Calculated properties

formula; symmetry; method; remark; ΔH_f [eV/atom]; experimental value
LaPdGa6; P4/mmm; GGA-PBE; -; -0.53; -
ReMoTe4; P-6m2, no. 187; r2SCAN+rVV10; doubtful: it includes the strain energy of another functional's geometry; -0.05; -
cubic germanium selenide; -; rev-vdW-DF2; -; -0.25; GeSe (Pnma): formation enthalpy = -50.3 kJ/mol (298.15 K, fluorine combustion calorimetry)
Cu2ZnZrS4; I-4, no. 82; PET-OMat-S (machine-learned potential); -; -0.80; -
PbZnTe2; P3m1; LDA; -; -0.21; -
ilmenite-type ZnSiO3; R-3; LDA; -; -2.48; ZnSiO3 (phase not stated): formation enthalpy = -1260 kJ/mol (298 K)
HfRuSe4; P4/mmm, no. 123; SevenNet-0 (machine-learned potential); -; -0.54; -
PdIn3; Immm; LDA; doubtful: it includes the strain energy of another functional's geometry; -0.23; -